Computed values

B20 MnGe, (111) biaxial strain, ε = +1% | PBEsol+DMFT | largest screened d-shell local moment in the paramagnetic phase 1.364 μ_B | maximum equal-time d-shell moment 2.339 μ_B | quasiparticle mass enhancement 2.877
Cr5Ta (space group #65) | r²SCAN | electronic density of states near the Fermi level (within about 0.2 eV) 0.570 states/eV per atom
YSbSe3 (space group #9) | DFT-LDA (remark: doubtful: the gap is so narrow that the bands may be inverted) | effective mass of electrons 0.36 m0
PNi2GaO6 (space group #146) | HSE | calculated VBM–CBM gap 4.0 eV
GaY3Se4S2 (space group #1) | r²SCAN | V/N 25 Å³/atom
AlZnSbS (space group #160) | HSEsol | calculated smallest direct gap 0.526 eV
Ga2PtSrSi (space group #107), at 10 GPa | r²SCAN | electronic density of states near the Fermi level (within about 0.2 eV) 0.352 states/eV per atom
Co3CrS4 (space group #215), +2% biaxial strain in (001), no Poisson relaxation | PET-OMat-S (machine-learned potential) | elastic strain energy 5.547 meV atom⁻¹ | average of the two in-plane principal stresses (tension taken as positive) 2.489 GPa
CoTlCl3 (space group #194), udud magnetic order | AM05 | total magnetic moment per atom 0.0 Bohr magnetons per atom
ordered Hg0.6Cd0.4S (space group #160) | r2SCAN+rVV10 | V/N 24 Å³/atom
PbAuLa (space group #186) | GGA-PBEsol (remark: without LO-TO splitting) | maximum zone-center phonon frequency (no LO-TO splitting) 137 1/cm
BaYLiSe3 (space group P21/m) | GW (G0W0 from PBE) | calculated smallest direct gap 2.597 eV
Sn2Ag3 (space group #12) | MACE-MPA-0 (machine-learned potential) (remark: doubtful) | V/N 22 Å³/atom
Ti3Si4C7 (space group R3m), +0.8% biaxial strain in the (0001) plane | r²SCAN | V/N 12 Å³/atom
Sn6Ba (space group #63) | PET-OMAD-S (machine-learned potential) | compression modulus 37 GPa
RbKCu2F6 (space group I422), at 4 GPa | MS0 (remark: doubtful) | total magnetic moment per atom 0.0 Bohr magnetons per atom